Calculated properties

Within r²SCAN, the (11-22)[1-100] symmetric tilt grain boundary in hcp Ru (pulled along its normal at 0 K with the lateral lattice held, 44-site bicrystal 4.7 Å across at its narrowest with boundaries 13 Å apart) (remark: not checked against measurements; the boundary gave way in part first, so it may depend much on the loading steps) is found to have a change in ideal tensile strength relative to the perfect crystal pulled the same way in its primitive cell of -22.2 %.
Vacancy-assisted W migration in hafnium diboride (P6/mmm, #191) (replacing hafnium, with a hafnium-site vacancy as its partner) was studied in RPBE on r2SCAN geometries (remark: not checked against measurements; a lower path may be missing; activation energies built on it missed their lab check), where its activation energy for migration within the (001) plane equals 6.77 eV and its highest saddle-point energy for solute jumps, relative to the most stable solute–vacancy pair equals 6.77 eV.
Within optB88-vdW on rev-vdW-DF2 geometries, an ordered monolayer of the carboxylic acid C3H6O2 (R-COOH → RCOO* + ½ H2, R = ethyl) on (111) face of bare nickel (2-molecule cell, 5.5 molecules/nm²) (remark: not checked against measurements; noisy by about 0.05 eV) is found to have a work function of the surface without the monolayer of 5.38 eV.
Within optB88-vdW//rev-vdW-DF2, the reaction Ru(tmm)(CO)3* → Ru(tmm)(CO)2* + CO* on Al-terminated RuAl(100) precovered with 14.9 Al per nm² (1.61 nm² cell, tmm: trimethylenemethane) (remark: the same calculation in rev-vdW-DF2 missed its lab check on clean surfaces' barriers; the surface itself rearranges; an adsorbed state may be short-lived; the saddle has no imaginary mode on a rigid slab; the layer is metastable) is found to have a forward barrier Ea,fwd, referenced to the adsorbed reactant of 0.06 eV.